Simulation summary

With r²SCAN, we obtain for S-site Sb (Sb_S) (site 1 of 2) in a sheet of Ge2SSe (with 25% antimony) (remark: doubtful: the moment doesn't fit the electron count, so bands are partly filled on this k-mesh) a cell spin magnetic moment of 0.556 Bohr magnetons and a highest spin magnetic moment among all atomic sites of 0.069 Bohr magnetons.
Calculations on Sc-site Zr (Zr_Sc) in ScAlSb2 (R3m) (1 out of 7) with HSE (remark: doubtful) yield a cell spin magnetic moment of 1 Bohr magnetons.
Calculations on Si-site Ga (Ga_Si) (site 2 of 2) in alpha-Si3N4 (1 out of 12) with PBE+D3(BJ) (remark: doubtful) yield a cell spin magnetic moment of 0.468 Bohr magnetons and a highest spin magnetic moment among all atomic sites of 0.041 Bohr magnetons.
With DFT-LDA, we obtain for a neutral vacant Ga site (Va_Ga) (site 2 of 4) in InGa4AlP6 (P3m1) (calculated in a cell of 36 atoms) (remark: doubtful: the moment doesn't fit the electron count, so bands are partly filled on this k-mesh) a cell spin magnetic moment of 0.893 Bohr magnetons and a highest spin magnetic moment among all atomic sites of 0.190 Bohr magnetons.
Calculations on a neutral Zn vacancy in ZnCd3S4 (P-43m) (32-atom cell) with PBEsol+D3(BJ) (remark: doubtful: the moment doesn't fit the electron count, so bands are partly filled on this k-mesh) yield a cell spin magnetic moment of 0.840 Bohr magnetons and a highest spin magnetic moment among all atomic sites of 0.068 Bohr magnetons.
With GGA-PBE, we obtain for a neutral vacant N site (Va_N) (site 1 of 2) in β-Ge3N4 (calculated in a cell of 28 atoms) (remark: doubtful) a cell spin magnetic moment of 0.455 Bohr magnetons and a highest spin magnetic moment among all atomic sites of 0.035 Bohr magnetons.
Calculations on a neutral vacant K site (Va_K) in K2NiO2 (I4/mmm) ((001)-oriented, in-plane biaxial strain of -1%, supercell size 25 atoms) with PBEsol+U yield a cell spin magnetic moment of 11 Bohr magnetons and a highest spin magnetic moment among all atomic sites of 1.484 Bohr magnetons.
With DFT-LDA, we obtain for a neutral Y vacancy in ScY2AlN4 (P-42m) (32-atom cell) (remark: doubtful: the moment doesn't fit the electron count, so bands are partly filled on this k-mesh) a cell spin magnetic moment of 2.648 Bohr magnetons and a highest spin magnetic moment among all atomic sites of 0.322 Bohr magnetons.
Calculations on neutral antisite Na on the Ni sublattice (Na_Ni) in Na2NiO2 (Immm) (calculated in a cell of 35 atoms) with r²SCAN yield a cell spin magnetic moment of 1 Bohr magnetons and a highest spin magnetic moment among all atomic sites of 0.207 Bohr magnetons.
With GGA-PBEsol, we obtain for Zn-site Ag (Ag_Zn) in BeZnO2 (I-42d) (1 out of 10) a cell spin magnetic moment of 1 Bohr magnetons and a highest spin magnetic moment among all atomic sites of 0.326 Bohr magnetons.
Calculations on In substituting for Si in Mg2SiO4 (Fd-3m) (1 in 4) with GGA-PBEsol yield a cell spin magnetic moment of 0.999 Bohr magnetons and a highest spin magnetic moment among all atomic sites of 0.157 Bohr magnetons.
With DFT-LDA, we obtain for O-site N (N_O) in alpha-PbO2-type GeO2 (1 out of 16) a cell spin magnetic moment of 1 Bohr magnetons and a highest spin magnetic moment among all atomic sites of 0.297 Bohr magnetons.
Calculations on a neutral vacant Sn site (Va_Sn) in rutile SnO2 (calculated in a cell of 24 atoms) with GGA-PBEsol yield a cell spin magnetic moment of 3.937 Bohr magnetons and a highest spin magnetic moment among all atomic sites of 0.408 Bohr magnetons.
With r²SCAN, we obtain for Se-site As (As_Se) in wurtzite CdSe (P63mc) (1 out of 18) a cell spin magnetic moment of 0.946 Bohr magnetons and a highest spin magnetic moment among all atomic sites of 0.197 Bohr magnetons.
Calculations on Mg-site Sb (Sb_Mg) (site 1 of 2) in Mg3ZnO4 (Cmmm) (biaxial ε∥ = -1% in (001) ({110} in cubic indices), 16.7% Sb) with BLYP (remark: doubtful) yield a cell spin magnetic moment of 0.002 Bohr magnetons and a highest spin magnetic moment among all atomic sites of 0.001 Bohr magnetons.
Calculations on Se-site As (As_Se) (next to 3 Ga) in InGa3Te2Se2 (P3m1) (1 out of 8) with PBE+D3(BJ) (remark: doubtful) yield a cell spin magnetic moment of 0.181 Bohr magnetons and a highest spin magnetic moment among all atomic sites of 0.020 Bohr magnetons.
Calculations on a neutral vacant Li site (Va_Li) (site 1 of 2) in Li4Cd2SiGeO8 (Pm) (calculated in a cell of 32 atoms) with GGA-PBEsol yield a cell spin magnetic moment of 1 Bohr magnetons and a highest spin magnetic moment among all atomic sites of 0.153 Bohr magnetons.
Calculations on a neutral Al-on-Sb antisite in In3AlP3Sb (Amm2) (32-atom cell) with GGA-PBE (remark: doubtful) yield a cell spin magnetic moment of 0.464 Bohr magnetons and a highest spin magnetic moment among all atomic sites of 0.035 Bohr magnetons.
Calculations on neutral antisite Al on the P sublattice (Al_P) (site 5 of 6) in GaAl5P6 (P3m1) (calculated in a cell of 36 atoms) with GGA-PBEsol (remark: doubtful) yield a cell spin magnetic moment of 0.250 Bohr magnetons and a highest spin magnetic moment among all atomic sites of 0.020 Bohr magnetons.
Calculations on a neutral vacant Al site (Va_Al) (site 1 of 2) in InGaAl2O6 (R3) (calculated in a cell of 40 atoms) with GGA-PBEsol yield a cell spin magnetic moment of 3 Bohr magnetons and a highest spin magnetic moment among all atomic sites of 0.339 Bohr magnetons.
Calculations on Cd substituting for Ga in NaGaSi2O6 (C2/c) (1 in 4) with GGA-PBEsol yield a cell spin magnetic moment of 1 Bohr magnetons and a highest spin magnetic moment among all atomic sites of 0.140 Bohr magnetons.
With GGA-PBE, we obtain for Mo-site In (In_Mo) (next to 5 S and 1 Se) in W2Mo2S5Se3 (Cm) (1 out of 4) (remark: doubtful) a cell spin magnetic moment of 0.000 Bohr magnetons and a highest spin magnetic moment among all atomic sites of 0.000 Bohr magnetons.
Calculations on a neutral vacant Cs site (Va_Cs) in CsBr (I4/mmm) ((001)-oriented, in-plane biaxial strain of -1.5%, supercell size 32 atoms) with GGA-PBE yield a cell spin magnetic moment of 0.976 Bohr magnetons and a highest spin magnetic moment among all atomic sites of 0.121 Bohr magnetons.
With r2SCAN+rVV10, we obtain for Mg substituting for In (site 2 of 2) in In2GaN3 (P3m1) (25% Mg) (remark: doubtful: the moment doesn't fit the electron count, so bands are partly filled on this k-mesh) a cell spin magnetic moment of 0.804 Bohr magnetons and a highest spin magnetic moment among all atomic sites of 0.594 Bohr magnetons.
Calculations on I-site Se (Se_I) (3-fold site) in orthorhombic BaI2 (Pnma) (with 6.25% selenium) with GGA-PBE yield a cell spin magnetic moment of 0.998 Bohr magnetons and a highest spin magnetic moment among all atomic sites of 0.413 Bohr magnetons.
Calculations on a neutral vacant Cd site (Va_Cd) in CdZn2Te3 (P3m1) (calculated in a cell of 24 atoms) with r²SCAN (remark: doubtful: the moment doesn't fit the electron count, so bands are partly filled on this k-mesh) yield a cell spin magnetic moment of 0.778 Bohr magnetons and a highest spin magnetic moment among all atomic sites of 0.074 Bohr magnetons.
With r²SCAN, we obtain for Al-site Sn (Sn_Al) in 2H-AlN (1 out of 18) a cell spin magnetic moment of 0.994 Bohr magnetons and a highest spin magnetic moment among all atomic sites of 0.177 Bohr magnetons.
Calculations on a neutral vacant Cl site (Va_Cl) (site 2 of 3) in Li6Cl5Br (P2/m) (calculated in a cell of 24 atoms) with WC yield a cell spin magnetic moment of 1 Bohr magnetons and a highest spin magnetic moment among all atomic sites of 0.017 Bohr magnetons.
With GGA-PBEsol, we obtain for a neutral Al vacancy (site 1 of 3) in Sc4GaAl3N8 (Pm) (32-atom cell) (remark: doubtful) a cell spin magnetic moment of 1.077 Bohr magnetons.
Calculations on O-site N (N_O) (site 4 of 4) in LuScSi2O7 (C2) (1 out of 21) with GGA-PBE yield a cell spin magnetic moment of 1 Bohr magnetons and a highest spin magnetic moment among all atomic sites of 0.497 Bohr magnetons.
Calculations on a neutral Sc vacancy in Sc4InN5 (I4/m) (30-atom cell) with BLYP (remark: doubtful) yield a cell spin magnetic moment of 0.901 Bohr magnetons.
With GGA-PBE, we obtain for Si-site Ga (Ga_Si) (site 6 of 7) in GeSi7C8 (P3m1) (with 4.76% gallium) (remark: doubtful) a cell spin magnetic moment of 0.364 Bohr magnetons and a highest spin magnetic moment among all atomic sites of 0.023 Bohr magnetons.